First-principles data

compound  case  theory  remark  result
bare beta-Si3N4 (0001)  band of the C-H stretch of CH3 bonded to C (the 3rd highest in wavenumber of 3 such; one mode per cell) at the reacting site after the step Hf(NEtMe)4 → Hf(NEtMe)3* + NEtMe*, 1.5 nm² cell  r²SCAN+rVV10  such values missed their lab check in r2SCAN+rVV10; the product may have lower forms  ν̃_harm 2906 cm^-1; anharmonicity-corrected wavenumber (Morse model) 2777 cm^-1; harmonic vibrational frequency upon H-to-D isotopic substitution 2108 cm^-1
Ni(CH2CHCH2)Cp adsorbed on Ni/Si-terminated NiSi(111) precovered with 13.0 Si per nm²  1.16 nm² cell  rev-vdW-DF2  this method missed its lab check on clean surfaces  formation energy (against Ni(CH2CHCH2)Cp(g)) -0.65 eV